DFT results

Au1 Ge1 Zr1 (space group Pnma, No. 62) by DFT (r2SCAN) -> DOS at EF with SOC 0.41 per eV per atom
Cu1 Pt2 Sn1 (space group P4/mmm, No. 123) by DFT (r2SCAN) -> DOS at EF with SOC 0.30 per eV per atom